Computed values

## dissociation of adsorbed SiClCH3 into adsorbed CH3 and SiCl on the Si-terminated TaSi2(10-12) surface
optB88-vdW//rev-vdW-DF2 results
remark: the same calculation in rev-vdW-DF2 missed its lab check; a lower path, on which other bonds change too, may exist
activation energy from the adsorbed reactant: 1.35 eV

## Zn(C2H5)2 on Ir(111)
r2SCAN+rVV10//rev-vdW-DF2 results
remark: the same calculation in rev-vdW-DF2 missed its lab check on binding energies; some starts fell apart, so it may be short-lived
harmonic-oscillator adsorption free energy at 10 Pa, 200 °C: -1.12 eV
harmonic-oscillator adsorption free energy at 10 Pa, 300 °C: -0.83 eV
harmonic-oscillator adsorption free energy at 10 Pa, 400 °C: -0.54 eV